Computed values

the Ga4Pr9(1 1 0) surface [No. 87] (terminated by Pr over Ga) was studied in r2SCAN, where its work function equals 3.03 eV.

the ordered Ba0.5Sr0.5PdP(10-10) surface [No. 164] (terminated by half a layer of BaSr over PdP) was studied in r2SCAN, where its work function equals 2.08 eV.

The (001) surface of Ba12RhPd5 [C2/m] (ending in 3 Ba over RhPd2) was studied in r²SCAN+rVV10, where its work function equals 2.31 eV.

The (0001) surface of TaGe2 [P6222] (ending in TaGe2 over TaGe2) was studied in r2SCAN, where its work function equals 4.43 eV.

Within r2SCAN, the hexagonal B2Mg(10-10) surface (terminated by B over B) is found to have a work function of 4.67 eV.

Within r2SCAN, the La6N3S2Se(0 0 1) surface [No. 12] (terminated by La over N, La and S) is found to have a work function of 2.68 eV.

the O11SrV6(0001) surface [No. 194] (terminated by SrVO3 over V) was studied in r2SCAN, where its work function equals 3.15 eV.

Within r2SCAN, the (0001) surface of BaPd3Sn2 [P6mm] (ending in half a plane of Sn over 3 Pd) is found to have a work function of 4.49 eV.

The (01-12) surface of Ti2AlN [R3m] (ending in Ti over N, Ti and Al) was studied in r2SCAN, where its work function equals 3.37 eV.

the BaSi2Zn2(1 0 1) surface [No. 139] (terminated by half a layer of Ba over Zn) was studied in r2SCAN, where its work function equals 2.00 eV.

the C15 CaNi2(1 1 1) surface [No. 227] (terminated by Ca over 3 Ni) was studied in r2SCAN, where its work function equals 2.25 eV.

Within r2SCAN, the C3Eu4I3LiN6(11-21) surface [No. 194] (terminated by N over I) is found to have a work function of 2.96 eV.